Computed values

Crystal; Symmetry; System; Method; Remark; Result
gas-phase reaction CH3CH2OH + Si(OH)3(Si(OH)3) → SiH(OH)3 + Si(OH)3(OCH2CH3); -; "second reactant: a molecular model of an oxygen vacancy, which is an Si-Si bond; surface modeled: silica"; ωB97M-V//ωB97X-D3(BJ); not checked against measurements; "ΔrH(298 K) -144.2 kJ/mol; reaction Gibbs energy ΔrG at 100 °C and 1 bar -148.4 kJ/mol; reaction Gibbs energy ΔrG at 200 °C and 1 bar -149.5 kJ/mol; reaction Gibbs energy ΔrG at 300 °C and 1 bar -150.7 kJ/mol; reaction Gibbs energy ΔrG at 400 °C and 1 bar -151.8 kJ/mol"
Al0.67Sc0.33N (wurtzite), B content 16.7% of cation sites; -; 0 GPa, Al24Sc16B8N48 quasirandom supercell, single configuration; r2SCAN+rVV10; not checked against measurements; "a-axis lattice parameter 3.218 Å; lattice parameter c 4.843 Å"
Si; Fd-3m; K on an interstitial site at the Shockley partial with a 90° angle between Burgers vector and dislocation line, Burgers vector 1/6⟨112⟩, line along ⟨110⟩, glide plane (111), core structure: glide set, with the double-period reconstruction, one defect per 15.4 Å of line; r²SCAN; not checked against measurements; +1/-1 charge-state transition energy in the bulk crystal, away from the dislocation, referenced to the bulk valence band edge 0.56 eV
adsorbed CH3CH2CHC on Si-terminated C54-TiSi2(111); -; -; RPBE//rev-vdW-DF2; the same calculation in rev-vdW-DF2 missed its lab check; formation energy referenced to gas-phase CH4 and H2 4.56 eV